First-principles data

With HISS, we obtain for a Ge dangling bond (backed by three Si) with added F near the interface of SiO2 on relaxed Si0.75Ge0.25(001) (0.6 Å into the Si0.75Ge0.25 from interface 2) (remark: one site in one model; the site was built around H, so may be tight; a lower structure may be missing; not checked against measurements) a ΔE(passivation) with F2 molecules as the source or sink of atoms, for εF at midgap in Si0.75Ge0.25 (negative values exothermic) of -4.19 eV and a passivation energy ΔE_pass with HF as precursor and 1/2 H2 as by-product (negative = exothermic), EF at midgap of Si0.75Ge0.25 of -1.15 eV.

Calculations on an N dangling bond (back-bonded to two Si atoms) with added F near the Si3N4/Si(001) interface (at a depth of 4.1 Å in amorphous Si3N4 from interface 2) with DFT (r2SCAN) (remark: one site in one model; the site was built around H, so may be tight; a lower structure may be missing; not checked against measurements) yield an energy of the passivation reaction with respect to free F2 molecules, for a Fermi level at the center of the Si bandgap (negative values exothermic) of 0.02 eV and an energy of passivation by HF with elimination of 1/2 H2 (EF midway between the Si VBM and CBM, negative if exothermic) of 2.83 eV.

With HISS, we obtain for C on O's site with added F near the interface of amorphous SiO2 on amorphous InGaZnO4 (1.7 Å into the amorphous InGaZnO4 from interface 1) (remark: one site in one model; includes a wider rearrangement of the stack; an unsure charge correction; its depth differs with its charge; not checked against measurements) a defect passivation energy, F2 molecule reference, mid-gap Fermi level of amorphous InGaZnO4 (negative = energy released) of -1.76 eV and a reaction energy of passivation by HF with release of 1/2 H2, Fermi level at midgap of amorphous InGaZnO4 (negative = exothermic) of 1.28 eV.